First-principles data

r2SCAN with HSE06 band edges gives a Mn_i center in luzonite AlGa3As4 (alloy with ordered site occupancies) (remark: a lower state may be missing; such peaks were too low in GaN) a PL peak position for radiative hole capture by the +1 charge state of 0.54 eV.
r2SCAN with HSE06 band edges predicts that an As_Zn center in Zn3MgSe4 (P-43m) (alloy with ordered site occupancies) (remark: such peaks were too low in GaN) has a PL peak position for radiative hole capture by the 0 charge state of 0.87 eV.
r2SCAN with HSE06 band edges gives a Pt_i center in ferroelectric NbLiO3 (remark: a lower state may be missing; the guest may have taken a host atom's site; such peaks were too low in GaN) a PL peak position for radiative hole capture by the 0 charge state of 1.88 eV.
r2SCAN+rVV10 with HSE06 band edges gives a Cr_Mg center in CdMg3Te4 (P-43m) (alloy with ordered site occupancies) (remark: such peaks were too low in GaN; this method missed its lab check on levels) a PL peak position for radiative hole capture by the -1 charge state of 1.67 eV.